{"formula": "Al3P2As", "sg": "P3m1", "case": "-1.5% uniaxial strain along [0001]", "xc": "GFN1-xTB (tight binding)", "strain energy [meV per atom]": 1.741, "uniaxial tensile stress (negative in compression) [GPa]": -1.740}
{"formula": "SiSn", "sg": "R3m", "case": "-2.25% uniaxial strain along [11-20]", "xc": "GFN1-xTB (tight binding)", "strain energy [meV per atom]": 2.412, "uniaxial tensile stress (negative in compression) [GPa]": -1.229}
{"formula": "YSc2InN4", "sg": "I-4m2", "case": "+2% biaxial strain in the (001) plane", "xc": "MACE-MPA-0+D3(BJ) (machine-learned potential)", "strain energy [meV per atom]": 11.40, "average in-plane normal stress (+ tensile, − compressive) [GPa]": 7.101}
{"formula": "rhombohedral AgBiSe2", "sg": "R-3m", "case": "-0.8% biaxial strain in the (10-10) plane", "xc": "PBE", "strain energy [meV per atom]": 0.892, "average in-plane normal stress (+ tensile, − compressive) [GPa]": -0.649}